Calculated properties

A substitutional Al impurity at the Au site (Al_Au) in L12 Au3Cu (1 out of 24) was studied in r2SCAN+SOC, where its density of states within about 0.4 eV of the Fermi energy equals 0.306 states/eV per atom.
A neutral Zn interstitial (Zn_i) in hexagonal Mg14ZnGa (space group P-6m2, hexagonal) (48 atoms/cell) was studied in PBEsol, where its density of states within about 0.4 eV of the Fermi energy equals 0.389 states/eV per atom.